- Ca3Mg2Ag(110) slab (space group P4/mmm), film 10.5 angstroms in thickness: r2SCAN surface formation energy 0.62 J m⁻²
- PbCdSnS3(11-20) slab (space group P3m1), film 6.0 angstroms in thickness: r2SCAN+rVV10 surface formation energy 0.56 J m⁻²
- La4N2O (space group R-3m), (11-20) surface, 3.6 Å film: MACE-MPA-0 (machine-learned potential) surface formation energy 0.34 J m⁻²
- ordered Cs0.6Rb0.4I(100) slab (space group C2/m), film 15.3 angstroms in thickness: LDA (remark: doubtful: it includes the strain energy of another functional's geometry) surface formation energy 0.26 J m⁻²
- γ-CuTi-type TiAg(101) slab, film 5.4 angstroms in thickness: MACE-MPA-0 (machine-learned potential) surface formation energy 1.39 J m⁻²
- SrBiAs(001) slab (space group Cmcm), film 10.8 angstroms in thickness: PBEsol surface formation energy 0.54 J m⁻²
- HfNbCSn(11-20) slab (space group P-3m1), film 4.9 angstroms in thickness: SG4 (remark: doubtful: it includes the strain energy of another functional's geometry) surface formation energy 2.36 J m⁻²
- Co2Ni3(110) slab (space group I4/mmm), film 5.2 angstroms in thickness: EAM (force field) surface formation energy 2.73 J m⁻²
- Sr2Cu2CoO2Se2(100) slab (space group I4/mmm), film 7.8 angstroms in thickness: PBEsol surface formation energy 0.84 J m⁻²
- Ag3In (space group Pmmn), (001) surface, 10.2 Å film: PET-MAD-S 1.6 (machine-learned potential) surface formation energy 0.78 J m⁻²
- InBiTe2(11-20) slab (space group R-3m), film 6.7 angstroms in thickness: PBEsol surface formation energy 0.44 J m⁻²
- HfNb11(010) slab (space group Cmmm), film 13.9 angstroms in thickness: r2SCAN surface formation energy 2.22 J m⁻²
- Ca5Se4Te (space group I4/m), (001) surface, 6.0 Å film: r2SCAN surface formation energy 0.39 J m⁻²
- K4ZnSb2(10-10) slab (space group R-3m), film 5.1 angstroms in thickness: LDA (remark: doubtful: it includes the strain energy of another functional's geometry) surface formation energy 0.29 J m⁻²
- MoPt5Cu4 (space group P4/mmm), (110) surface, 7.8 Å film: vdW-DF2 (remark: doubtful: it includes the strain energy of another functional's geometry) surface formation energy 1.30 J m⁻²
- Ti4VPd3(110) slab (space group P4/mmm), film 8.1 angstroms in thickness: HSE12 (remark: doubtful: it includes the strain energy of another functional's geometry) surface formation energy 1.98 J m⁻²